rev-vdW-DF2 gives O2 adsorbed on bare Cu(100) (coverage 0.99 per nm², intact) a shortest bond from adsorbate O to surface Cu of 1.95 Å.